When RaPbSi2O6 (Cmcm) is calculated with r2SCAN meta-GGA, the average Ra vibrational frequency ωav is 76 cm^-1, the average Pb vibrational frequency ωav is 91 cm^-1, the average Si vibrational frequency ωav is 592 cm^-1 and the average O vibrational frequency ωav is 465 cm^-1. When Ba₃Ge₂N₂ (No. 11) is calculated with r2SCAN+rVV10, the average Ba vibrational frequency ωav is 93 cm^-1, the average Ge vibrational frequency ωav is 156 cm^-1 and the average N vibrational frequency ωav is 358 cm^-1.